## Al5InSb2As4 (P3m1)
r2SCAN results
energy at which optical absorption first reaches 10 per micrometre: 2.547 eV
power reflection coefficient at 589 nm: 32.32 %
refractive index at 589 nm: 3.629
imaginary refractive index (589 nm): 0.146
refractive index at 193 nm: 1.147
imaginary refractive index (193 nm): 2.566

## Al<sub>4</sub>NP<sub>2</sub>As (Pmm2)
r2SCAN results
formation energy: -0.71 eV per atom

## MgSn<sub>3</sub>O<sub>4</sub> (P4mm)
HSE06 results
calculated smallest valence-to-conduction band gap at the same k-point: 1.705 eV

## Ruddlesden–Popper Sr<sub>3</sub>V<sub>2</sub>O<sub>7</sub>
r2SCAN results
formation energy: -3.08 eV per atom

## monoclinic PbCu$_{4}$SiS$_{4}$Se$_{2}$ (#8), (001)-plane biaxial strain: -3.6%, cell clamped out of plane
r²SCAN+SOC results
N(E) within ~0.4 eV of E<sub>F</sub>: 0.264 states/eV per atom

## In3DyMg2 (Cmmm, orthorhombic)
PBEsol results
magnetization M: 0.78 Bohr magnetons per atom

## NbW<sub>2</sub>Mo<sub>8</sub> (C2/m), ε<sub>biax</sub> = -2.4% in the (010) plane, all other strains zero
HSE03 results
calculated VBM–CBM gap: 0.00 eV

## ClH2I3LuSc (P3m1)
HSE06+D3 results
calculated VBM–CBM gap: 3.09 eV

## Y<sub>3</sub>Ni<sub>2</sub>Au<sub>3</sub> (P-62m)
PBEsol results
N(E) within ~0.2 eV of E<sub>F</sub>: 0.709 states/eV per atom

## ZrCdAl<sub>2</sub> (P4/mmm), using the ZrGaAl<sub>2</sub> cell parameters
HSEsol+SOC results
elastic constant C<sub>13</sub>: 79.75 GPa
elastic constant C<sub>33</sub>: 252.3 GPa
elastic constant C<sub>44</sub>: 90.34 GPa
Hill-averaged Poisson ratio: 0.238
aggregate compressional wave velocity V<sub>P</sub>: 6.545 km s⁻¹
aggregate shear-wave velocity V<sub>S</sub>: 3.835 km s⁻¹

## MgLaAlO<sub>4</sub> (Aem2)
r2SCAN results
ρ: 4.592 g/cm^3
mean NN distance: 1.900 angstrom
lattice constant a: 5.215 angstrom
length of lattice vector b: 5.568 angstrom
length of lattice vector c: 12.66 angstrom
mean Al-site bond distance (CN = 4): 1.795 angstrom

## Sr<sub>2</sub>ZrO<sub>2</sub>Se<sub>2</sub> (I4/mmm)
LDA results
formation energy: -2.77 eV per atom